formula	space group	case	method	remark	result
C	Fd-3m	Zr on C's site, charge +1, spin 1/2, about Cs symmetry, nucleus: C with 4 C at 1.48 to 1.57 Å, 3.28 Å from the atom with the most spin, mean of 2 alike	r2SCAN on HSE06 geometries	-	local spin population from Voronoi analysis 0.006 electrons
o-HfO2	Pca21	lutetium-on-hafnium substitution, charge 0, spin 1/2, about C1 symmetry, nucleus: Hf with 7 O at 2.03 to 2.21 Å, 2.18 Å from the atom with the most spin	PBEsol on HSE06 geometries	a lower, rearranged state exists; the defect's images may have set the spin's place; the electron may be partly the host's own	local spin population from Voronoi analysis -0.011 electrons
sinoite (Si2N2O)	-	chromium-on-silicon substitution, charge -2, spin 2, about C1 symmetry, nucleus: Cr with 1 O at 1.90 Å and 3 N at 1.97 to 2.10 Å, part of the defect and with the most spin	DD-PBE0 on HSE06 geometries	-	local spin population from Voronoi analysis 3.633 electrons
beta-Si3N4	P63/m	Ag on Si's site, charge +1, spin 2, about Cs symmetry, nucleus: Si with 4 N at 1.69 to 1.74 Å, 3.6 Å from the atom with the most spin, mean of 2 alike	HSE06	the ground state is unsure	local spin population from Voronoi analysis 0.007 electrons; PAW-sphere s spin population of the atom -0.003 electrons; p-orbital spin population in the atom's PAW sphere -0.004 electrons; Nd↑ − Nd↓ in the atom's PAW sphere 0.008 electrons
Ge	-	hydrogen interstitial defect next to tin at a substitutional site, at the measured lattice, charge 0, spin 1/2, about C3v symmetry, nucleus: Ge with 4 Ge at 2.45 Å, 6.26 Å from the atom with the most spin, mean of 3 alike	r2SCAN on HSE06 geometries	this charge is never the stable one; sensitive to the k-mesh	local spin population from Voronoi analysis 0.013 electrons
baddeleyite (ZrO2)	-	sulfur-on-oxygen substitution, charge -1, spin 1/2, on the O site with 3 Zr at a mean 2.09 Å, about C1 symmetry, nucleus: Zr with 6 O at 2.15 to 2.29 Å and 1 S at 2.42 Å, with the most spin	r2SCAN on HSE06 geometries	-	local spin population from Voronoi analysis 0.323 electrons
GaP	-	antisite gallium on the phosphorus sublattice, charge -1, spin 1/2, about Cs symmetry, nucleus: Ga with 4 Ga at 2.35 to 2.52 Å, part of the defect and with the most spin	r2SCAN on HSE06 geometries	-	local spin population from Voronoi analysis 0.251 electrons
InP	-	indium vacancy next to an oxygen-on-phosphorus substitution, charge -1, spin 1/2, about Cs symmetry, nucleus: In with 4 P at 2.54 to 2.58 Å, 2.55 Å from the atom with the most spin, mean of 2 alike	HSE06	-	local spin population from Voronoi analysis 0.005 electrons; PAW-sphere s spin population of the atom -0.004 electrons; p-orbital spin population in the atom's PAW sphere -0.004 electrons; Nd↑ − Nd↓ in the atom's PAW sphere 0.010 electrons
Si	-	vanadium interstitial defect next to gold at a substitutional site, charge +1, spin 1/2, about C2v symmetry, nucleus: Si with 3 Si at 2.33 to 2.36 Å and 1 Au at 2.40 Å, 4.65 Å from the atom with the most spin, mean of 2 alike	PBEsol on HSE06 geometries	the ground state is unsure; may be spin-contaminated	local spin population from Voronoi analysis -0.085 electrons
ZrSiO4	I41/amd	Al on Si's site next to a vacancy of O, charge 0, spin 1/2, about Cs symmetry, nucleus: Si with 4 O at 1.63 to 1.65 Å, 5.51 Å from the atom with the most spin	PBEsol on HSE06 geometries	-	local spin population from Voronoi analysis 0.004 electrons
AlN	-	zirconium-on-aluminum substitution next to a scandium-on-aluminum substitution, charge -1, spin 1, about Cs symmetry, nucleus: Sc with 4 N at 2.07 to 2.13 Å, part of the defect, 2.79 Å from the atom with the most spin	r2SCAN on HSE06 geometries	-	local spin population from Voronoi analysis 0.460 electrons
GaN	-	manganese-on-gallium substitution next to a fluorine-on-nitrogen substitution, charge +1, spin 5/2, about Cs symmetry, nucleus: F with 3 Ga at 2.14 to 2.22 Å and 1 Mn at 2.29 Å, part of the defect, 2.29 Å from the atom with the most spin	r2SCAN on HSE06 geometries	-	local spin population from Voronoi analysis 0.066 electrons